Simulation summary

| compound | system | method | remark | result |
|---|---|---|---|---|
| methylated amorphous SiO2 as a model for SiOCH, with 2.8 Si–CH3 nm⁻² and 1.4 OH nm⁻² | tetrakis(dimethylamido)hafnium adsorbed on a full inhibitor layer of acetic acid (bound by AcOH + OH* → C2H3O2* + H2O; 0.7 per nm²), 1.45 nm² cell | transition-state theory on r²SCAN+rVV10 | not checked against measurements; one patch of a glass that a learned potential made; the slab may have a lower form; with estimated vibrations | Arrhenius E_des for intact molecular desorption at 250 °C 0.68 eV; log10 of the frequency factor for molecular desorption in s⁻¹ at 250 °C 19.1; log10(k_des/s⁻¹) for molecular desorption at 150 °C 10.9; log10(k_des/s⁻¹) for molecular desorption at 250 °C 12.5 |
| hydroxylated monoclinic ZrO2(-111) facet bearing 4.5 bridging OH groups per square nanometer | MoOCl4 adsorbed, 1.33 nm² cell | transition-state theory on r²SCAN+rVV10 | not checked against measurements; includes a rearrangement of the surface | Arrhenius E_des for intact molecular desorption at 250 °C 2.34 eV; log10 of the frequency factor for molecular desorption in s⁻¹ at 250 °C 18.3; log10(k_des/s⁻¹) for molecular desorption at 150 °C -9.5; log10(k_des/s⁻¹) for molecular desorption at 250 °C -4.2; log10(k_des/s⁻¹) for molecular desorption at 350 °C -0.6; log10(k_des/s⁻¹) for molecular desorption at 450 °C 2.0 |
| a-Al2O3 with a surface OH coverage of 7.2 per nm² | Mo(CO)6 adsorbed on a full inhibitor layer of acetylacetone (enol) (bound by Hacac + OH* → C5H7O2* + H2O; 3.6 per nm²), less one molecule per cell,, 1.11 nm² cell | transition-state theory on optB88-vdW//r²SCAN+rVV10 | not checked against measurements; one patch of a glass that a learned potential made; the slab has a lower form; with estimated vibrations | Arrhenius E_des for intact molecular desorption at 250 °C 0.54 eV; log10(k_des/s⁻¹) for molecular desorption at 150 °C 10.0; log10(k_des/s⁻¹) for molecular desorption at 250 °C 11.2; log10(k_des/s⁻¹) for molecular desorption at 350 °C 12.0 |
| a-TiO2 with a surface OH coverage of 4.1 per nm² | bis(ethylcyclopentadienyl)ruthenium adsorbed on a full inhibitor layer of (dimethylamino)trimethylsilane (bound by SiMe3(NMe2) + H* → SiC3H9* + C2H7N; 3.4 per nm²), 1.46 nm² cell | transition-state theory on ωB97M-V//r²SCAN+rVV10 | not checked against measurements; one patch of a glass that a learned potential made; with estimated vibrations | Arrhenius E_des for intact molecular desorption at 250 °C 0.75 eV; log10(k_des/s⁻¹) for molecular desorption at 150 °C 9.3; log10(k_des/s⁻¹) for molecular desorption at 250 °C 11.0; log10(k_des/s⁻¹) for molecular desorption at 350 °C 12.2 |